{"formula": "ZnCu2Br4", "sg": "I-42m", "xc": "r²SCAN+D3(BJ)", "low-frequency dielectric constant": 6.2}
{"formula": "AlGaB2P4", "sg": "Amm2", "xc": "PET-OMAD-S (machine-learned potential)", "bulk modulus B_0 [GPa]": 114}
{"formula": "Zr3Se4Te2", "sg": "P-3m1", "xc": "HSE06+D3(BJ)", "average DOS within approximately ±0.2 eV of the Fermi level [states/eV per atom]": 0.116}
{"formula": "Mo2V3", "sg": "R-3m", "case": "-2.25% uniaxial strain along [0001], other dimensions held", "xc": "HSE06", "remark": "without LO-TO splitting", "highest optical phonon frequency at Γ [1/cm]": 295}
{"formula": "HfZr4Se10", "sg": "P-3m1", "case": "+3% uniaxial strain along [11-20]", "xc": "rVV10", "energy relative to the unstrained structure [meV per atom]": 6.830, "uniaxial stress (tension positive) [GPa]": 2.754}
{"formula": "Ba2CaZn3O3S3", "sg": "R3", "case": "-4.5% biaxial strain in the (0001) plane, other dimensions held", "xc": "PBEsol", "low-frequency dielectric constant": 10.4}
{"formula": "Fe2TlNaS4", "sg": "C2", "xc": "PBE0", "theoretical band gap E_g [eV]": 2.62}
{"formula": "Sn3ZrSe8", "sg": "R-3m", "xc": "r²SCAN+D3(BJ)", "remark": "without LO-TO splitting", "highest optical phonon frequency at Γ [1/cm]": 253}